## orthorhombic Ca$_{3}$La$_{3}$Sn$_{2}$ [Pmmm], (001) plane strained biaxially by -4.5%
DFT (PBEsol) results
near-Fermi-level density of states (DOS, window half-width ≈ 0.2 eV): 0.987 states/eV per atom
strain energy E$_{s}$: 37.62 meV per atom
average in-plane normal stress (+ tensile, − compressive): -4.538 GPa

## WSSe, sheet
revPBE results
remark: doubtful
ionization potential (IP): 5.0 eV

## tetragonal Ba$_{2}$TiTaO$_{6}$ [P4/mmm]
DFT (PBEsol) results
elastic constant C$_{33}$: 318.3 GPa
elastic constant C$_{44}$: 104.0 GPa

## Ru3HgC [Pm-3m], -2% uniaxial strain along [110]
DFT (r2SCAN) results
near-Fermi-level density of states (DOS, window half-width ≈ 0.2 eV): 0.620 states/eV per atom